First-principles data

| crystal | symmetry | case | method | remark | surface formation energy [J m-2] |
|---|---|---|---|---|---|
| PtAu2Sn4 | C2/m | (40-1) surface | RPBE | - | 0.5 |
| spinel magnesium orthogermanate(210) | - | - | r²SCAN | - | 1.9 |
| Sc2Al | P63/mmc | (11-20) surface | r²SCAN | - | 1.3 |
| Fe1 O11 V3 Zn2(001) | P-1, #2 | - | r²SCAN | - | 0.6 |
| Au1 Ni1 Sn2(01-11) | P-3m1, #164 | ISPIN = 1 | r²SCAN | - | 1.1 |
| O32 Ru1 Zr15(03-2) | P1, #1 | - | r²SCAN | may be polar | 1.3 |
| Mg3 Mo1 O6(11-20) | R-3, #148 | - | r2SCAN+U | - | 1.0 |
| BGGS(010) | P1, #1 | - | r²SCAN | - | 0.4 |
| In2 Sc1 Sn1(110) | P4/mmm, #123 | - | r²SCAN | - | 0.5 |
| Pb1 Sn1 Te2(001) | P4/mmm, #123 | - | r2SCAN+rVV10 | perhaps lowered by a distortion | 0.4 |
| B1 Fe5 Si2(101) | I4/mcm, #140 | - | r²SCAN | - | 1.9 |
| Sn2O3 | P21/c | (100) surface | r²SCAN | - | 0.1 |
| Bi3 Ga1 Sn1 Zn1(105) | Imm2, #44 | - | r2SCAN+rVV10 | - | 0.5 |
| B1 Nb1 Pd1(010) | Cmcm, #63 | - | r²SCAN | - | 2.0 |
| Au2 Ba1 Zn2(103) | I4/mmm, #139 | - | r2SCAN+rVV10 | - | 0.9 |
| Co1 Fe1 Si1(210) | Pnma, #62 | - | r²SCAN | - | 1.8 |
| Ca1 Ga2 Pt4(201) | P4_2/mnm, #136 | - | r²SCAN | - | 1.4 |
| Ca2YBiO6 | R3 | (11-26) surface | r²SCAN | - | 1.3 |
| Ni7 Ta3(010) | P-1, #2 | ISPIN = 1 | r²SCAN | - | 2.8 |
| ordered Sc0.25Al0.75N(31-3) | Cm, #8 | - | r²SCAN | - | 1.9 |
| Ba3 In1 N1(100) | P4/mbm, #127 | - | r²SCAN | perhaps lowered by a distortion | 0.3 |
| Ba6 F26 Mg7(001) | Immm, #71 | - | r²SCAN | - | 0.7 |
| Ba1 Ge1 Li2 O4(101) | I-42m, #121 | - | r2SCAN+rVV10 | perhaps lowered by a distortion | 0.9 |
| Ta3Ge | P42/n | (100) surface | GGA-PBEsol | - | 2.7 |
| Co1 Mo3 Nb8 O32(001) | P1, #1 | - | r²SCAN | perhaps lowered by a distortion | 0.8 |
| Mg1 Nb2 Ru3(10-12) | P-3m1, #164 | - | r²SCAN | - | 2.5 |
| Si3 Ti2 Zr3(10-10) | P6_3/mcm, #193 | - | r²SCAN | - | 2.2 |
| HfNbGe | I4/mmm | (110) surface | r²SCAN | - | 2.1 |
| C1 Hf5 Mg3(10-10) | P6_3/mcm, #193 | - | r²SCAN | - | 1.4 |
| Ba1 Na2 S4 Sn1(110) | I-42m, #121 | - | r²SCAN | - | 0.4 |
| In1 N1 Y3(110) | Pm-3m, #221 | - | r2SCAN+rVV10 | - | 1.6 |
| O9 V3 Zr1(110) | Cc, #9 | - | r2SCAN+U | - | 0.7 |